{"formula": "α-cristobalite SiO2(101) with 4.9 single silanols per nm²", "case": "band of the antisymmetric C-H stretch of CH3 bonded to C (the lower in wavenumber of 2 such; 2 modes per cell) at the reacting site after the step O-H* + Hf(MeCp)2Me(OMe) → O-Hf(MeCp)2(OMe)* + CH4, 1.6 nm² cell", "xc": "DFT-PBEsol", "remark": "not checked against measurements; the product may have lower forms", "absolute IR intensity A per cell (E-field perpendicular to the surface) [km/mol]": 2.9}
{"formula": "otherwise clean Si(001)-(2×1) surface", "case": "band of the Si-H stretch of SiH bonded to Ge and two Si (one mode per cell) at the reacting site before the step H* + Cl* → HCl(g) (at the two atoms of one dimer (Si-H and Ge-Cl)), 2.4 nm² supercell", "xc": "r2SCAN+rVV10", "remark": "not checked against measurements; this method's intensities are noisy on Si and Ge, and weak ones by twofold or more", "absolute IR intensity A per cell (E-field perpendicular to the surface) [km/mol]": 11}